Simulation summary

1. OH-terminated a-SiO2, 4.1 OH/nm², etch step (*O)3Si(OH) + HF(g) + H2O(g) → (*O)2SiF(OH) + *OH + H2O(g) (HF breaking the Si-O back bond, with H2O as the proton's relay), initial Si site coordination: 4 O at 1.60/1.63/1.64/1.64 Å, A_cell = 1.45 nm²: r²SCAN+rVV10 (remark: not checked against measurements; one patch of a glass that a learned potential made; one site of one small amorphous model; the surface is metastable, as it has a lower form) co-adsorption energy of both molecules before reaction (negative if bound) -1.45 eV, reaction energy (from the separated reactants to the separated products) 0.01 eV, reaction energy (from the separated reactants to the separated products, at the best site found) -1.68 eV, reaction energy (from the separated reactants to the adsorbed products, before desorption) -0.72 eV
2. amorphous Si2N2O with 1.7 × 10¹⁴ NH2/cm², 3.4 × 10¹⁴ OH/cm² and 3.4 × 10¹⁴ NH/cm², etch step (*NH)2(*O)Si(OH) + HF(g) + HF(g) → (*NH)2(*O)SiF + HF(g) + H2O(g) (HF replacing OH, with a second HF as the proton's relay), site: Si, initial bonds: O 1.62 Å, O 1.66 Å, N 1.70 Å, N 1.73 Å, bond broken: 1.62 Å, cell area: 1.18 nm²: rev-vdW-DF2//r²SCAN+rVV10 (remark: not checked against measurements; one patch of a glass that a learned potential made; one site of one small amorphous model; the surface is metastable, as it has a lower form) co-adsorption energy of both molecules before reaction (negative if bound) -1.68 eV
3. β-Si3N4(0001) with 6.0 F and 6.0 NH per nm², etch step (*N)2SiF2 + HF(g) + HF(g) → (*N)SiF3 + *NH + HF(g) (HF breaking the Si-N back bond, with a second HF as the proton's relay; once the site has reacted with 1 HF; the site also has a dative bond to *NH2), 1.50 nm² cell: rev-vdW-DF2//r²SCAN+rVV10 (remark: not checked against measurements) co-adsorption energy of both molecules before reaction (negative if bound) -1.05 eV
4. (100)-oriented silicon (2×1 surface, 1 NH2 + 1 H on each dimer, all NH2 on one side of the dimer row), etch step (*Si)2(*SiH)Si(NH2) + HF(g) + H2O(g) → (*Si)(*SiH)SiF(NH2) + *SiH + H2O(g) (HF breaking the Si-Si back bond, with H2O as the proton's relay), 1.18 nm² supercell: r²SCAN+rVV10 (remark: not checked against measurements) co-adsorption energy of both molecules before reaction (negative if bound) -1.44 eV